Zn_In with added H near the a-HfO2/a-In2O3 interface (3.1 Å into the amorphous In2O3 from interface 1) was studied in DFT (r2SCAN) (remark: one site in one model; its depth differs with its charge; not checked against measurements), where its hydrogen binding energy with respect to interstitial H 4.9 Å into amorphous In2O3 (positive = bound), Fermi level at the conduction-band minimum of amorphous In2O3 equals 0.63 eV.